compound	symmetry	case	functional	surface energy σ [J/m2]
maleevite (BaSi2B2O8)	-	(100) surface plane	r²SCAN	0.6
HfRe intermetallic	Pm-3m	(110) surface plane	r²SCAN	2.7